DFT results

A Pd atom occupying a Rh lattice site (next to 12 Rh) in Rh7Y in Fm-3m (sublattice concentration 1/28) was studied in DFT (LDA) (remark: doubtful: it includes the strain energy of another functional's geometry), where its substitution energy equals 0.30 eV. Within DFT-r2SCAN, a Bi atom occupying an As lattice site in B1 InAs (sublattice concentration 1/16) is found to have a substitution energy of 0.60 eV. Within r²SCAN+SOC, a B atom occupying a Si lattice site (site 2 of 2) in Ge4Si in Cm (sublattice concentration 1/6) (remark: doubtful: it includes the strain energy of another functional's geometry) is found to have a substitution energy of 0.88 eV. A Cu atom occupying a Ni lattice site in NiCaN in P4_2/mmc (sublattice concentration 1/8) was studied in PET-OMat-S (machine-learned potential), where its substitution energy equals 0.61 eV. A Nb atom occupying a Hf lattice site (site 2 of 3) in Hf6C5 in R-3m (sublattice concentration 1/18) was studied in rMS-RPBEl (remark: doubtful: it includes the strain energy of another functional's geometry), where its substitution energy equals 0.72 eV. Within DFT-PBEsol, a vanadium atom occupying a Cr lattice site (12-fold site) in Cr23C6 in Fm-3m (sublattice concentration 1/23) is found to have a substitution energy of -0.22 eV. Within r²SCAN+D3(BJ), a Sc atom occupying a Mg lattice site in VMgI4 in R-3m (sublattice concentration 1/4) is found to have a substitution energy of 0.07 eV. A Zr atom occupying a W lattice site (site 2 of 2) in W3HfC4 in P-1 (sublattice concentration 1/12) was studied in PET-OMat-S (machine-learned potential), where its substitution energy equals -2.92 eV. Within DFT-r2SCAN, Ni substituting for Pd in Y3Ir2Pd in C2/m (1 in 4) is found to have a substitution energy of 1.21 eV. Within DFT-PBEsol, Fe substituting for Si in Co2Si in Pnma (1 in 8) is found to have a substitution energy of 2.01 eV. An Ir atom occupying an In lattice site (6-fold site) in In3Pt2 in P-3m1 (sublattice concentration 1/18) was studied in DFT-r2SCAN (remark: doubtful), where its substitution energy equals 2.27 eV. An I atom occupying a Se lattice site (next to 3 Ag, 1 Bi and 2 Sb) in BiAg2SbSe4 in Imma (sublattice concentration 1/16) was studied in DFT-r2SCAN, where its substitution energy equals 0.69 eV. An As atom occupying a S lattice site (site 6 of 6) in ReMo3S6Te2 in P1 (sublattice concentration 1/12) was studied in r²SCAN+D3(BJ)-ATM+SOC (remark: doubtful: it includes the strain energy of another functional's geometry), where its substitution energy equals 0.79 eV. A Ta atom occupying a Nb lattice site (6-fold site) in NbSeO5 in P1 (sublattice concentration 1/4) was studied in OFR2 (remark: doubtful: it includes the strain energy of another functional's geometry), where its substitution energy equals -0.47 eV. A Bi atom occupying a Pb lattice site in PbCaSr2Se4 in P2/m (sublattice concentration 1/4) was studied in DFT (LDA) (remark: doubtful: it includes the strain energy of another functional's geometry), where its substitution energy equals 1.81 eV. P substituting for Se (site 1 of 8) in a sheet of HfTa2TiSe8 (1 in 32) was studied in DFT-PBEsol, where its substitution energy equals 1.06 eV.